Computed values

r2SCAN meta-GGA run on orthorhombic Y2TiO5 in Pnma, temperature: 1500, phases: crystal finished: volume of the crystal at 1500 K, by ab initio dynamics = 14.00 Å³ per atom